According to r²SCAN, NaZrMnH6 [P4/nmm] has a volumetric mass density of 3.76 g/cm^3, a decomposition energy (negative if stable) of -81 meV/atom and a cohesive energy of 3.06 eV per atom.
According to PBEsol, for the best-conducting or the mean polarisation, Nb2HfC3 [No. 164] (wavelength: 633, thickness: 10) (remark: above a zero of ε1 at 1.88 eV that is too damped to count) has a lowest plasmon energy for the most conductive or the average polarisation of 21.94 eV.
According to PBEsol, ThPaPt4 [I4mm] has a line resistivity at 8 nm linewidth and 300 K (square cross-section) of 23.0 uOhm cm.
According to HSE06, Sc4C3 [No. 220] has a theoretical bandgap of 1.03 eV.
According to PBEsol, quasi-harmonic to first order, Ru2SrP2 [No. 139] has an average linear thermal expansion coefficient at 300 K (PBEsol) of 9.8 ×10⁻⁶ K⁻¹, an average αL (PBEsol, 300–1000 K) of 10.4 ×10⁻⁶ K⁻¹ and a Grüneisen γ (PBEsol, 300 K) of 1.06.
According to r²SCAN, Na2BrO3Cl [No. 6] has a net magnetization of 0.00 μ_B/atom.
According to r²SCAN, CuBa2O4 [No. 139] has a theoretical bandgap of 0.00 eV.
At the r²SCAN level, Ca2Ag2Be15 [R-3m] shows a volumetric mass density of 3.28 g/cm^3, a cohesive energy of 3.42 eV per atom and a Fermi-level density of states of 0.272 per eV per atom.